crystal & symmetry & theory & remark & result \\
\hline
Nb4CuSn & I422 & HSE & - & elastic modulus C33 311.1 GPa; elastic modulus C44 111.0 GPa; Poisson's ratio ν_H in the Hill approximation 0.285; polycrystalline longitudinal sound velocity 5.867 km s⁻¹; S-wave velocity of the polycrystalline material 3.218 km s⁻¹; Debye temperature (elastic) 409.7 K \\
KRbH2F4 & I422 & vdW-DF2 & - & elastic modulus C33 52.57 GPa; elastic modulus C44 13.07 GPa; Poisson's ratio ν_H in the Hill approximation 0.304; polycrystalline longitudinal sound velocity 4.426 km s⁻¹; S-wave velocity of the polycrystalline material 2.350 km s⁻¹; Debye temperature (elastic) 316.9 K \\
RbBiIn2I6 & R3 & HSE & - & elastic modulus C33 11.19 GPa; elastic modulus C44 3.69 GPa; Poisson's ratio ν_H in the Hill approximation 0.408; polycrystalline longitudinal sound velocity 1.690 km s⁻¹; S-wave velocity of the polycrystalline material 0.666 km s⁻¹; Debye temperature (elastic) 60.90 K \\
K2Mg2PSb & P4mm & GGA-PBEsol & - & elastic modulus C33 40.43 GPa; elastic modulus C44 13.27 GPa; Poisson's ratio ν_H in the Hill approximation 0.227; polycrystalline longitudinal sound velocity 4.293 km s⁻¹; S-wave velocity of the polycrystalline material 2.550 km s⁻¹; Debye temperature (elastic) 277.3 K \\
Ag2InAlO4 & P-3m1 & GGA-PBEsol & - & elastic modulus C33 407.8 GPa; elastic modulus C44 13.35 GPa; Poisson's ratio ν_H in the Hill approximation 0.372 \\
Pt9MgAl2 & P-3m1 & GGA-PBEsol & - & elastic modulus C33 406.8 GPa; elastic modulus C44 87.21 GPa; Poisson's ratio ν_H in the Hill approximation 0.319; polycrystalline longitudinal sound velocity 4.625 km s⁻¹; S-wave velocity of the polycrystalline material 2.384 km s⁻¹; Debye temperature (elastic) 324.7 K \\
La2RhCuC & P4/mmm & HSE & - & elastic modulus C33 318.2 GPa; elastic modulus C44 22.29 GPa; Poisson's ratio ν_H in the Hill approximation 0.307; polycrystalline longitudinal sound velocity 4.637 km s⁻¹; S-wave velocity of the polycrystalline material 2.445 km s⁻¹; Debye temperature (elastic) 291.8 K \\
Pb5S3Se2 & R-3m & GGA-PBEsol & - & elastic modulus C33 82.13 GPa; elastic modulus C44 49.62 GPa; Poisson's ratio ν_H in the Hill approximation 0.266; polycrystalline longitudinal sound velocity 3.527 km s⁻¹; S-wave velocity of the polycrystalline material 1.991 km s⁻¹; Debye temperature (elastic) 220.5 K \\
RhCu3Al4 & P4/mmm & GGA-PBEsol & - & elastic modulus C33 188.2 GPa; elastic modulus C44 98.37 GPa; Poisson's ratio ν_H in the Hill approximation 0.340; polycrystalline longitudinal sound velocity 5.827 km s⁻¹; S-wave velocity of the polycrystalline material 2.870 km s⁻¹; Debye temperature (elastic) 408.3 K \\
Sr2GaAl & R3m & HSE06+D3(BJ) & - & elastic modulus C33 44.28 GPa; elastic modulus C44 8.17 GPa; Poisson's ratio ν_H in the Hill approximation 0.241; polycrystalline longitudinal sound velocity 3.950 km s⁻¹; S-wave velocity of the polycrystalline material 2.306 km s⁻¹; Debye temperature (elastic) 235.9 K \\
CsRbGeCl4 & I4mm & GGA-PBEsol & - & elastic modulus C33 39.93 GPa; elastic modulus C44 4.93 GPa; highest Γ-point phonon frequency of the simulation cell 201.6 cm^-1; Poisson's ratio ν_H in the Hill approximation 0.311; polycrystalline longitudinal sound velocity 3.208 km s⁻¹; S-wave velocity of the polycrystalline material 1.678 km s⁻¹ \\
BaMg3La2 & P4/mmm & GGA-PBEsol & - & elastic modulus C33 39.89 GPa; elastic modulus C44 29.13 GPa; direction-averaged Drude plasma frequency 2.996 eV; unscreened plasma energy in the basal plane 3.085 eV; intraband plasma energy for polarisation parallel to the c axis 2.809 eV; ρ × λ (directional average) 19.44 10⁻¹⁶ Ω m² \\
Ga6ScAlO12 & R-3 & BEEF-vdW & - & elastic modulus C33 259.5 GPa; elastic modulus C44 89.17 GPa; highest Γ-point phonon frequency of the simulation cell 696.7 cm^-1; Poisson's ratio ν_H in the Hill approximation 0.339; polycrystalline longitudinal sound velocity 7.071 km s⁻¹; S-wave velocity of the polycrystalline material 3.492 km s⁻¹ \\
Sn2NiF6 & P-3 & rVV10 & - & elastic modulus C33 61.74 GPa; elastic modulus C44 21.62 GPa; largest single-site spin moment (m_max) 1.675 Bohr magnetons; Poisson's ratio ν_H in the Hill approximation 0.278; polycrystalline longitudinal sound velocity 3.643 km s⁻¹; S-wave velocity of the polycrystalline material 2.019 km s⁻¹ \\
GaAlO3 & R-3 & GGA-PBEsol & - & elastic modulus C33 398.5 GPa; elastic modulus C44 99.50 GPa; Poisson's ratio ν_H in the Hill approximation 0.282; polycrystalline longitudinal sound velocity 8.575 km s⁻¹; S-wave velocity of the polycrystalline material 4.722 km s⁻¹; Debye temperature (elastic) 749.4 K \\
Gd2ScInO & P4/mmm & GGA-PBEsol & not the ground state & elastic modulus C33 158.8 GPa; elastic modulus C44 61.07 GPa; largest single-site spin moment (m_max) 6.832 Bohr magnetons; Poisson's ratio ν_H in the Hill approximation 0.260; polycrystalline longitudinal sound velocity 4.413 km s⁻¹; S-wave velocity of the polycrystalline material 2.513 km s⁻¹ \\
HfTi2InB & P4/mmm & GGA-PBEsol & - & elastic modulus C33 321.6 GPa; elastic modulus C44 73.50 GPa; Poisson's ratio ν_H in the Hill approximation 0.210; polycrystalline longitudinal sound velocity 5.755 km s⁻¹; S-wave velocity of the polycrystalline material 3.485 km s⁻¹; Debye temperature (elastic) 447.5 K \\
Co2PdAl3 & P4/mmm & HSE & - & elastic modulus C33 273.2 GPa; elastic modulus C44 119.8 GPa; Poisson's ratio ν_H in the Hill approximation 0.249; polycrystalline longitudinal sound velocity 6.989 km s⁻¹; S-wave velocity of the polycrystalline material 4.042 km s⁻¹; Debye temperature (elastic) 580.8 K \\
Ti4C2GeCd & P-6m2 & GGA-PBEsol & - & elastic modulus C33 265.2 GPa; elastic modulus C44 75.51 GPa; Poisson's ratio ν_H in the Hill approximation 0.238; polycrystalline longitudinal sound velocity 6.656 km s⁻¹; S-wave velocity of the polycrystalline material 3.901 km s⁻¹; Debye temperature (elastic) 537.2 K \\
AgScTe2 & P-4m2 & GGA-PBEsol & - & elastic modulus C33 49.36 GPa; elastic modulus C44 5.87 GPa; Poisson's ratio ν_H in the Hill approximation 0.439; polycrystalline longitudinal sound velocity 3.201 km s⁻¹; S-wave velocity of the polycrystalline material 1.053 km s⁻¹; Debye temperature (elastic) 111.5 K \\
Ti4WCo3 & P4/mmm & GGA-PBEsol & - & elastic modulus C33 314.6 GPa; elastic modulus C44 58.62 GPa; Poisson's ratio ν_H in the Hill approximation 0.361; polycrystalline longitudinal sound velocity 5.669 km s⁻¹; S-wave velocity of the polycrystalline material 2.646 km s⁻¹; Debye temperature (elastic) 373.5 K \\
CaB2GeO6 & R-3 & GGA-PBEsol & - & elastic modulus C33 157.3 GPa; elastic modulus C44 52.23 GPa; Poisson's ratio ν_H in the Hill approximation 0.279; polycrystalline longitudinal sound velocity 7.797 km s⁻¹; S-wave velocity of the polycrystalline material 4.315 km s⁻¹; Debye temperature (elastic) 663.8 K \\
K2BaPtO4 & I-4m2 & GGA-PBEsol & - & elastic modulus C33 74.84 GPa; elastic modulus C44 13.78 GPa; Poisson's ratio ν_H in the Hill approximation 0.304; polycrystalline longitudinal sound velocity 4.080 km s⁻¹; S-wave velocity of the polycrystalline material 2.166 km s⁻¹; Debye temperature (elastic) 280.4 K \\
HgBe4S5 & I-4m2 & GGA-PBEsol & - & elastic modulus C33 147.1 GPa; elastic modulus C44 57.77 GPa; Poisson's ratio ν_H in the Hill approximation 0.269; polycrystalline longitudinal sound velocity 6.096 km s⁻¹; S-wave velocity of the polycrystalline material 3.429 km s⁻¹; Debye temperature (elastic) 450.7 K \\